{"compound": "layered hexagonal (held flat) Zn0.67Mg0.33O with S on 8.33% of the anion sites", "system": "stress-free, one quasi-random Zn32Mg16O44S4 cell", "method": "PBEsol", "remark": "not checked against measurements", "energy referenced to the wurtzite polymorph [meV per formula unit]": 99.3}
{"compound": "Sr+Hf co-substituted AlN in the zinc blende structure (cation site fractions: Sr 8.33%, Hf 8.33%)", "system": "zero pressure, one Al40Sr4Hf4N48 SQS", "method": "LDA", "remark": "not checked against measurements", "energy referenced to the wurtzite polymorph [meV per formula unit]": 49.4}
{"compound": "Ga+Lu co-substituted AlN in the zinc blende structure (cation site fractions: Ga 4.17%, Lu 4.17%)", "system": "zero pressure, one Al44Ga2Lu2N48 SQS", "method": "r²SCAN+rVV10", "remark": "not checked against measurements", "energy referenced to the wurtzite polymorph [meV per formula unit]": 50.6}
{"compound": "vacancy-compensated In-doped zinc-blende Zn0.67Mg0.33O (In on 4.17% and vacancies on 2.08% of cation sites)", "system": "zero pressure, one Zn29Mg16In2O48 SQS", "method": "LDA", "remark": "not checked against measurements", "energy referenced to the wurtzite polymorph [meV per formula unit]": 37.0}
{"compound": "layered hexagonal (held flat) ZnO with Li on 16.7% of the cation sites and In on 16.7% of the cation sites", "system": "stress-free, one quasi-random Zn32Li8In8O48 cell", "method": "HSE06 on r²SCAN+rVV10 geometries", "remark": "not checked against measurements", "energy referenced to the wurtzite polymorph [meV per formula unit]": 59.8}
{"compound": "rock salt Al0.67Sc0.33N with Ca on 4.17% of the cation sites and Ti on 4.17% of the cation sites", "system": "stress-free, one quasi-random Al28Sc16Ti2Ca2N48 cell", "method": "LDA", "remark": "the same calculation in r2SCAN+rVV10 missed its lab check", "energy referenced to the wurtzite polymorph [meV per formula unit]": -7.6}
{"compound": "layered hexagonal (held flat) ZnO with Co on 8.33% of the cation sites", "system": "stress-free, one quasi-random Zn44Co4O48 cell", "method": "r²SCAN", "remark": "not checked against measurements; a structure has almost no gap, so the k-mesh may be too coarse", "energy referenced to the wurtzite polymorph [meV per formula unit]": 119.9}
{"compound": "In+Y co-substituted AlN in the zinc blende structure (cation site fractions: In 8.33%, Y 8.33%)", "system": "zero pressure, one Al40In4Y4N48 SQS", "method": "HSE06 on r²SCAN+rVV10 geometries", "remark": "not checked against measurements", "energy referenced to the wurtzite polymorph [meV per formula unit]": 57.2}
{"compound": "ZB AlN containing 16.7% yttrium (cation basis)", "system": "zero pressure, one Al40Y8N48 SQS", "method": "PBEsol", "remark": "not checked against measurements", "energy referenced to the wurtzite polymorph [meV per formula unit]": 42.8}
{"compound": "rock salt GaN with Mg on 16.7% of the cation sites and Ge on 16.7% of the cation sites", "system": "stress-free, one quasi-random Ga32Mg8Ge8N48 cell", "method": "HSE06 on r²SCAN+rVV10 geometries", "remark": "the same calculation in r2SCAN+rVV10 missed its lab check", "energy referenced to the wurtzite polymorph [meV per formula unit]": 719.6}
{"compound": "NaCl-type Al0.75Sc0.25N with 2.08% Mg and 2.08% Si substitution on the cation sublattice", "system": "zero pressure, one Al34Sc12SiMgN48 SQS", "method": "PBEsol", "remark": "the same calculation in r2SCAN+rVV10 missed its lab check", "energy referenced to the wurtzite polymorph [meV per formula unit]": 79.3}
{"compound": "Zn/Hf co-substituted Al0.67Sc0.33N in the layered hexagonal phase, kept flat, with cation-site fractions of 8.33% and 8.33%, respectively", "system": "zero pressure, one Al24Sc16Hf4Zn4N48 SQS", "method": "r²SCAN", "remark": "not checked against measurements", "energy referenced to the wurtzite polymorph [meV per formula unit]": 55.6}
{"compound": "NaCl-type AlN with 8.33% Li and 16.7% Ti substitution on the cation sublattice", "system": "zero pressure, one Al36Ti8Li4N48 SQS", "method": "r²SCAN", "remark": "the same calculation in r2SCAN+rVV10 missed its lab check", "energy referenced to the wurtzite polymorph [meV per formula unit]": 155.6}
{"compound": "Be+Ge co-substituted GaN in the zinc blende structure (cation site fractions: Be 25%, Ge 25%)", "system": "zero pressure, one Ga24Be12Ge12N48 SQS", "method": "LDA", "remark": "not checked against measurements", "energy referenced to the wurtzite polymorph [meV per formula unit]": -5.5}
{"compound": "layered hexagonal Zn0.67Mg0.33O with its layers held flat and S on 2.08% of the anion sites", "system": "zero pressure, one Zn32Mg16O47S SQS", "method": "r²SCAN", "remark": "not checked against measurements", "energy referenced to the wurtzite polymorph [meV per formula unit]": 69.8}
{"compound": "ZB AlN containing 25% yttrium (cation basis)", "system": "zero pressure, one Al36Y12N48 SQS", "method": "r²SCAN", "remark": "not checked against measurements", "energy referenced to the wurtzite polymorph [meV per formula unit]": -65.1}
{"compound": "Cd-doped layered hexagonal ZnS (4.17% of cation sites, layers held flat)", "system": "zero pressure, one Zn46Cd2S48 SQS", "method": "r²SCAN+rVV10", "remark": "not checked against measurements", "energy referenced to the wurtzite polymorph [meV per formula unit]": 342.1}
{"compound": "vacancy-compensated Hf-doped zinc-blende ZnO (Hf on 4.17% and vacancies on 4.17% of cation sites)", "system": "zero pressure, one Zn44Hf2O48 SQS", "method": "HSE06 on r²SCAN+rVV10 geometries", "remark": "not checked against measurements", "energy referenced to the wurtzite polymorph [meV per formula unit]": 8.9}
{"compound": "vacancy-compensated Ge-doped zinc-blende ZnO (Ge on 2.08% and vacancies on 2.08% of cation sites)", "system": "zero pressure, one Zn46GeO48 SQS", "method": "HSE06 on r²SCAN+rVV10 geometries", "remark": "not checked against measurements", "energy referenced to the wurtzite polymorph [meV per formula unit]": 25.3}
{"compound": "Mg+Zr co-substituted Al0.75Sc0.25N in the zinc blende structure (cation site fractions: Mg 2.08%, Zr 2.08%)", "system": "zero pressure, one Al34Sc12ZrMgN48 SQS", "method": "HSE06 on r²SCAN+rVV10 geometries", "remark": "not checked against measurements", "energy referenced to the wurtzite polymorph [meV per formula unit]": 115.0}
{"compound": "layered hexagonal (held flat) ZnO with Li on 8.33% of the cation sites and compensating vacancies on 4.17% of the O sites", "system": "stress-free, one quasi-random Zn44Li4O46 cell", "method": "PBEsol", "remark": "not checked against measurements", "energy referenced to the wurtzite polymorph [meV per formula unit]": 91.6}
{"compound": "rocksalt Al0.67Sc0.33N co-doped with 8.33% Zn on the cation sublattice and 8.33% O on the anion sublattice", "system": "zero pressure, one Al28Sc16Zn4N44O4 SQS", "method": "HSE06 on r²SCAN+rVV10 geometries", "remark": "the same calculation in r2SCAN+rVV10 missed its lab check", "energy referenced to the wurtzite polymorph [meV per formula unit]": 135.9}
{"compound": "Zn-doped layered hexagonal BeO (50% of cation sites, layers held flat)", "system": "zero pressure, one Be24Zn24O48 SQS", "method": "r²SCAN+rVV10", "remark": "not checked against measurements", "energy referenced to the wurtzite polymorph [meV per formula unit]": 245.5}
{"compound": "zinc blende ZnO with S on 4.17% of the anion sites", "system": "stress-free, Zn48O46S2 cell", "method": "LDA", "remark": "not checked against measurements", "energy referenced to the wurtzite polymorph [meV per formula unit]": 12.4}